DFT (r2SCAN) predicts that LiFePtO4 (Imma) has a shear modulus of 55 GPa and a Young's modulus of 144 GPa. DFT (r2SCAN) gives Mn2Co3Si2 (manganese cobalt silicide) (Immm) a density of 6.77 g/cm³, an energy above competing phases of 220 meV/atom, a cohesive energy of 4.53 eV/atom and a states at Fermi level of 0.57 per eV per atom. hybrid DFT (HSE06) predicts that B2O6VY (R-3) (temperature: 300) has a share of the heat-carrying phonons' scattering that is by four-phonon collisions at 300 K by the Boltzmann equation in HSE06 of 3.8 % and a free path beyond which half of the heat is carried at 300 K by the Boltzmann equation in HSE06 of 42.5 nm. r2SCAN's bands fitted to HSE06's (with spin-orbit coupling) predicts that Cu3Se2TaTe2 (Cmm2) (temperature: 900, bands: hse06, carriers: electrons, doping: 19) has a band gap of the bands used, in HSE06 with spin-orbit coupling of 1.87 eV. hybrid DFT (HSE06) gives mercuric fluorosilicate (HgSiF6) (R-3) (remark: or more) a least vertical distance from the electrons' band to the next, near its edge, in HSE06 of 3 eV and a least vertical distance from the electrons' band to the next, near its edge, in HSE06, up to 5 eV of 5.00 eV. DFT (r2SCAN) gives HfTa2Nb5 (R-3m) a formation energy of 0.0 eV per atom. DFT (r2SCAN) predicts that Sc5As2Te4 (P2/m) has a bulk modulus of 62 GPa. hybrid DFT (HSE06) predicts that CsDyBi2Se5 (cesium dysprosium bismuth selenide) (Pnma) (remark: 4f levels left out) has a calculated least direct gap of 2.00 eV. DFT-PBEsol predicts that B2CHf2 (R-3m) has a phonon-limited resistivity at 300 K of 7 μΩ cm. DFT (r2SCAN) gives Ag2AlMg4S8Sc (Cmmm) a formation energy of -1.4 eV per atom. r2SCAN+DMFT at 600 K with a fixed double counting, paramagnetic, with an assumed rate for phonons gives MgCrCo2P2 (magnesium chromium cobalt phosphide) (P2_1/m) (double counting: fixed, bands: r2scan, kelvin: 600) a resistivity at 600 K by DMFT of 236 μΩ cm. DFT (r2SCAN) predicts that GeSnTe2 (R3m) (temperature: 300) has a lattice thermal conductivity along c at 300 K by the Boltzmann equation in r2SCAN of 0.97 W/(m K). DFT (r2SCAN) gives Ta2Ru4CuGe (tantalum ruthenium copper germanide) (P4/mmm) a bulk modulus of 263 GPa. Boltzmann equation in PET-MAD, on a structure that the potential relaxed and DFT didn't, with Al's mass set to 58.9 predicts that CaAl2O4 (P21/m) (temperature: 300, mass of: Al, mass: 58.9) has a share of the lattice thermal conductivity that is tunnelling between modes at 300 K by the Boltzmann equation in a learned potential, with one element's mass changed of 4.11 %, a share of the heat-carrying phonons' scattering that is by four-phonon collisions at 300 K by the Boltzmann equation in a learned potential, with one element's mass changed of 2.8 %, a free path beyond which half of the heat is carried at 300 K by the Boltzmann equation in a learned potential, with one element's mass changed of 50.2 nm, a lattice thermal conductivity along a at 300 K by the Boltzmann equation in a learned potential, with one element's mass changed of 14.56 W/(m K), a lattice thermal conductivity along b at 300 K by the Boltzmann equation in a learned potential, with one element's mass changed of 14.88 W/(m K) and a lattice thermal conductivity along c at 300 K by the Boltzmann equation in a learned potential, with one element's mass changed of 10.54 W/(m K). r2SCAN+rVV10 gives zinc polonide (ZnPo) (F-43m) (temperature: 300) a lattice thermal conductivity along c at 300 K by the Boltzmann equation in r2SCAN of 10.83 W/(m K). Boltzmann equation in PET-MAD, on a structure that the potential relaxed and DFT didn't gives strontium gallate (SrGa2O4) (P2_1) (temperature: 300) a mean lattice thermal conductivity at 300 K by the Boltzmann equation in a learned potential of 2.01 W/(m K), a lattice thermal conductivity in its best direction at 300 K by the Boltzmann equation in a learned potential of 2.33 W/(m K), a lattice thermal conductivity in its worst direction at 300 K by the Boltzmann equation in a learned potential of 1.73 W/(m K), a ratio of the best direction's lattice thermal conductivity to the worst's at 300 K by the Boltzmann equation in a learned potential of 1.34, a mean lattice thermal conductivity with one isotope of each element at 300 K by the Boltzmann equation in a learned potential of 2.02 W/(m K) and a mean width of the phonons, as a share of their frequency, at 300 K by the Boltzmann equation in a learned potential of 2.76 %. DFT-PBEsol predicts that the (1 0 5) surface of Ba6SrBi3F8 (barium strontium bismuth fluoride) (P4/mmm) has a work function of 2.9 eV. r2SCAN+rVV10 gives Tl2MgSnTe4 (thallium magnesium tin telluride) (I-42m) a magnetic moment of 0.0 μB per atom. r2SCAN+rVV10 gives As3Sc4Te (Cmmm) a density of 5.15 g/cm³, an energy above competing phases of 36 meV/atom, a cohesive energy of 5.13 eV/atom and a states at Fermi level of 0.26 per eV per atom. r2SCAN+U gives Ni2PdPtO6 (R3) a formation energy of -0.9 eV per atom. DFT (r2SCAN) predicts that GaAlO3 (gallium aluminum oxide) (R3c) has a density of 5.32 g/cm³, an energy above competing phases of 15 meV/atom and a cohesive energy of 5.67 eV/atom. r2SCAN+U with the gap of HSE06, with independent particles gives Rh2WO6 (P-31m) a film's extinction coefficient k at 365 nm of 1.37 and a film's refractive index n at 365 nm of 3.06. r2SCAN+U gives Cu2ZnNiO4 (copper zinc nickel oxide) (P2/c) a largest atomic moment of 1.64 μB, a magnetisation of 0.00 T and a lead of parallel spins over the best other order of -74 meV per magnetic atom. hybrid DFT (HSE06) gives GaGe2LiN4 (Pmn2_1) a formation energy of -0.4 eV per atom.